{"formula": "the reaction CH3CH(CH3)OH* → CH3C(CH3)OH* + H* on Ru(0001) precovered with 1.9 (EtCp) per nm²", "case": "1.59 nm² cell", "xc": "optB88-vdW//rev-vdW-DF2", "remark": "the same calculation in rev-vdW-DF2 missed its lab check on clean surfaces' barriers; the clean surface's cell may differ in width", "energy of the transition state less that on the clean surface, both relative to the gas [eV]": 0.27}